According to DFT (r2SCAN), monoclinic nickel manganese nitride (NiMn₁₀N₈) (C2/m) has a formation energy per atom of -0.50 eV/atom.

According to r2SCAN+rVV10, triclinic cadmium bismuth antimonide (CdBiSb) (P1) has a 5s orbital population per Sb atom (occupied states) of 1.8, an EF-referenced center of mass of the occupied Sb 5s partial DOS of -9.11 eV, a 5p orbital population per Sb atom (occupied states) of 3.6 and an EF-referenced center of mass of the occupied Sb 5p partial DOS of -2.75 eV.

At the DFT (r2SCAN) level, monoclinic intermetallic HfCoZn₃ (P2₁/m) shows a cell volume per atom of 14.8 A^3/atom.

At the r2SCAN+rVV10 level, rhombohedral barium cerium chromium sulfide (Ba₃CeCrS₆) (R3̄c) shows a net magnetization of 0.041 T.

According to DFT (r2SCAN), IrBe2 (Cmcm) has a CIELAB lightness L* of 74, a CIELAB a* of -1, a yellowness (b*) of 1 and a metric chroma C*ab of 1.

According to hybrid DFT (HSE06), tetragonal Cs₅CoO₂Te (P4/mmm) has a calculated bandgap of 1.91 eV.

At the r2SCAN+U level, orthorhombic magnesium iron chromium oxide (Mg₁₄FeCrO₁₆) (Pmmm) shows an energy above the convex hull of 58 meV per atom and a crystallographic density Dx of 3.86 g/cm3.

According to DFT (r2SCAN), monoclinic titanium tantalum nitride (Ti₃TaN) (C2/m) has a 3d orbital population per Ti atom (occupied states) of 2.8, an EF-referenced center of mass of the occupied Ti 3d partial DOS of -1.84 eV, a 5d orbital population per Ta atom (occupied states) of 4.1, an EF-referenced center of mass of the occupied Ta 5d partial DOS of -1.87 eV, a 2p orbital population per N atom (occupied states) of 4.2 and an EF-referenced center of mass of the occupied N 2p partial DOS of -5.40 eV.

According to r2SCAN with spin–orbit coupling, K3GeSe3 (C2/m) has a spin splitting of the valence band of 0.00 meV, a coefficient α of the SOC-induced valence-band spin splitting of 0.00 eV Å, a conduction-band spin splitting Δc of 0.00 meV and a conduction-band spin-splitting coefficient α of 0.00 eV Å.

At the r2SCAN+rVV10 shifted to the HSE06 gap level, triclinic C₁₅H₁₇N₃ (P1̄) shows a 589 nm refractive index along an indicatrix axis inclined at 26° to b of 1.69, a n(589 nm) at 60° from c of 1.86 and a n(589 nm) at 31° from c of 2.01.

At the DFT (r2SCAN) level, trigonal ordered Ge₀.₂₅Si₀.₇₅O₂ (P3₂21) shows a 4s orbital population per Ge atom (occupied states) of 0.5, a band center ε_4s − E_VBM of occupied Ge states of -7.95 eV, a 4p orbital population per Ge atom (occupied states) of 1.0, a band center ε_4p − E_VBM of occupied Ge states of -4.39 eV, a 3p orbital population per Si atom (occupied states) of 0.9 and a band center ε_3p − E_VBM of occupied Si states of -4.33 eV.

According to DFT (r2SCAN), BaCaZr2O6 (Cmmm) has a shortest Zr–O bond length of 2.07 Å, a shortest Ca–O bond length of 2.62 Å and a shortest Ba–O bond length of 2.69 Å.